Simulation summary

Within MACE-MPA-0 (machine-learned potential), CaMg2P2O8 (#147) is found to have a bulk modulus K of 79 GPa. Mg4IrAuIn2 (#187) was studied in MACE-MPA-0 (machine-learned potential), where its bulk modulus K equals 71 GPa. Within PET-OMAD-S (machine-learned potential), Mg3Zr2TiN6 (C2/m) is found to have a bulk modulus K of 192 GPa. Li2Ga2SSe3 (#5) was studied in SevenNet-0 (machine-learned potential), where its bulk modulus K equals 33 GPa. RuNiCu2Al4 (#47) was studied in SevenNet-l3i5 (machine-learned potential), where its bulk modulus K equals 133 GPa. Within LDA, Sn3S4Se2 (#12) is found to have a bulk modulus K of 39 GPa. Within PBEsol, RhPt3 (Pmmm) is found to have a bulk modulus K of 292 GPa. Within PBEsol, HfWCu (#129) is found to have a bulk modulus K of 190 GPa. PbSi5C6 (#115) was studied in PET-OMat-S (machine-learned potential), where its bulk modulus K equals 181 GPa. Sr2YAgS4 (#10) was studied in PBEsol, where its bulk modulus K equals 64 GPa. reidite (ZrSiO4) (#88) was studied in PBEsol, where its bulk modulus K equals 244 GPa. When ZrSiO4 (zircon, I41/amd) is measured, the bulk modulus is 223.9 GPa (298 K, adiabatic). Ti2Zn2Sn (#65) was studied in PET-OMat-S (machine-learned potential), where its bulk modulus K equals 102 GPa. CdNbNi2 (P4/mmm) was studied in PBEsol, where its bulk modulus K equals 162 GPa. Within PBEsol, YScGe2O7 (#5) is found to have a bulk modulus K of 131 GPa. Within PET-OMat-S (machine-learned potential), ordered Ba0.5Sr0.5Ag2 (#71) is found to have a bulk modulus K of 33 GPa. Within PET-OMat-S (machine-learned potential), Ba2AgCuAl6 (R-3m) is found to have a bulk modulus K of 51 GPa. MoCuNi2 (Pmm2) was studied in PBEsol, where its bulk modulus K equals 229 GPa. Nb2RuMo4 (#160) was studied in PBEsol, where its bulk modulus K equals 258 GPa. Ta2TiVSi4 (#25) was studied in PET-OMAD-S (machine-learned potential), where its bulk modulus K equals 172 GPa. Fr2Li3IBr4 (#8) was studied in PET-MAD-S 1.6+D3(BJ) (machine-learned potential), where its bulk modulus K equals 17 GPa. Bi4As2TeSe3 (#8) was studied in PBEsol, where its bulk modulus K equals 36 GPa. Within HSE06, MgHgTe2 (I-42d) is found to have a bulk modulus K of 39 GPa. Within PET-MAD-S 1.6 (machine-learned potential), Sc3ZrSn2 (#115) is found to have a bulk modulus K of 71 GPa. Within PBEsol, AgTeF6 (#225) is found to have a bulk modulus K of 46 GPa.